| Compound | System | Theory | Remark | Result |
|---|---|---|---|---|
| a-InGaZnO4 at a low density of 4.75 g/cm³ | In atom (bonded to 5 O at 2.04 to 2.36 Å), pristine, quenched model 1 | HSE06 on r2SCAN geometries | such values missed their lab check, which had only other elements; a learned potential made the glass | ¹¹⁵In C_Q 271 MHz |
| α-cristobalite SiO2(101) surface with 4.9 single silanol groups per nm² | In atom (in C6H19HfInN3O2; bonded to 2 O and N, and to 2 O of the surface) of the adsorbed product of the step In-O-H* + Hf(NMe2)4 → In-O-Hf(NMe2)3* + HNMe2 (earlier: InMe3 binds at O-H and loses Me as CH4, then H2O replaces the grafted group's Me with OH, releasing CH4 (twice)), adsorption density 0.61 nm⁻² | HSE06 ΔSCF on r2SCAN+rVV10 geometries | its lab check passed, but had no case like this; its calibration, in a metal, may not carry over; the product may have lower forms | In 3d5/2 core-electron binding energy (CEBE) from the adsorbate-free substrate's vacuum level on a scale anchored to one measured line 450.98 eV |